Simulation summary

rhombohedral scandium indium sulfide Sc2In2S (R-3m), -1.5% uniaxial strain along [11-20] by PET-MAD-S 1.6 (machine-learned potential) -> lowest optical phonon frequency at Γ (imaginary shown as negative) 46.67 cm^-1
rhombohedral intermetallic PtPdCoNi3 (R3m) by PET-OMat-S (machine-learned potential) -> compression modulus 181 GPa
V2Tl (I4/mmm) by DFT-r2SCAN -> lowest optical phonon frequency at Γ (imaginary shown as negative) 134.5 cm^-1
cubic Tl3SO4F (P-43m), on the lattice of Cs3SO4F by DFT-r2SCAN (remark: without LO-TO splitting) -> top zone-centre optical mode 986 cm^-1
tetragonal rubidium magnesium hydride Rb2MgH4 (I4/mmm) by SevenNet-0 (machine-learned potential) -> formation energy from the elements -0.28 eV atom⁻¹
SnTeS4 (P2/m) by BEEF-vdW -> formation energy from the elements -0.19 eV atom⁻¹
RbNaAu4P2 (I-4) by evGW0@r2SCAN -> calculated minimum direct band gap 0.686 eV
L21 Co2MnSb, at 6 GPa by DFT (LDA) -> calculated band-gap energy 0.00 eV
Mg2Zn4S3Te3 (P3m1) by DFT-HSE06 -> calculated minimum direct band gap 1.394 eV
orthorhombic francium silver sulfide FrAgS (Cmcm) by DFT-r2SCAN -> cell length a 7.248 Å, cell parameter along the b axis 9.029 Å, unit-cell parameter c 6.536 Å, density ρ 5.636 g/cm^3, mean NN distance 2.792 Å, average distance from Ag to its 2 nearest neighbors 2.366 Å
monoclinic rubidium potassium thallium iodide Rb2KTlI4 (P2/m), +2.4% uniaxial strain along [100], other dimensions held by DFT-r2SCAN (remark: without LO-TO splitting) -> top zone-centre optical mode 106 cm^-1
monoclinic potassium thallium sulfide KTlS5 (Cm) by DFT-r2SCAN -> formation energy from the elements -0.47 eV atom⁻¹
hexagonal calcium strontium tantalum oxide Ca3SrTa2O9 (P6_3/m) by r2SCAN+D3(BJ) -> volume per atom 14.6 Å³/atom
rhombohedral Lu3Se2SF3 (R32) by DFT-PBEsol -> harmonic average of the effective mass of holes over crystal directions 0.437 m0, arithmetic mean of the Voigt and Reuss shear moduli 49.08 GPa, VRH-averaged elastic modulus E 127.9 GPa, stiffness matrix element C11 198.1 GPa, stiffness matrix element C12 118.6 GPa
rhombohedral Mg4N2ClI (R-3m) by DFT-r2SCAN -> density ρ 3.811 g/cm^3, mean NN distance 2.374 Å, cell length a 3.405 Å, unit-cell parameter c 37.43 Å, average distance from the Mg site to its 3 nearest neighbors 2.198 Å
BaPbSe2 (P63/mmc) by DFT (LDA) -> lowest optical phonon frequency at Γ (imaginary shown as negative) 35.46 cm^-1
hexagonal barium palladium oxide BaPdO3 (P6_3mc) by DD-r2SCANH -> calculated minimum direct band gap 3.916 eV
WTi (Fd-3m) by DFT-r2SCAN -> volume per atom 16.0 Å³/atom
tetragonal intermetallic Zn4Cu2Ga (I4/mmm) by PET-OMat-S (machine-learned potential) -> volume per atom 15.3 Å³/atom
ZrHfS3Se (P3m1) by rVV10 -> lowest optical phonon frequency at Γ (imaginary shown as negative) 25.81 cm^-1
tetragonal intermetallic Zr3ScAg4 (I4mm) by MACE-MPA-0 (machine-learned potential) -> lowest optical phonon frequency at Γ (imaginary shown as negative) 59.60 cm^-1
tetragonal Na4SSe (P4/mmm) by DFT-PBEsol -> volume per atom 24.4 Å³/atom
tetragonal intermetallic HfZr4Ga (P4/mmm) by DFT-PBEsol -> average DOS within approximately ±0.2 eV of the Fermi level 1.067 states/eV per atom, arithmetic mean of the Voigt and Reuss shear moduli 35.74 GPa, VRH-averaged elastic modulus E 96.32 GPa, stiffness matrix element C11 161.7 GPa, stiffness matrix element C12 59.02 GPa, stiffness matrix element C13 92.85 GPa
delafossite LaCuO2 (R-3m), -1.2% biaxial strain in the (0001) plane by rev-vdW-DF2 (remark: doubtful: the differences between the cells may be largely numerical noise or rounding) -> lowest optical phonon frequency at Γ (imaginary shown as negative) 105.9 cm^-1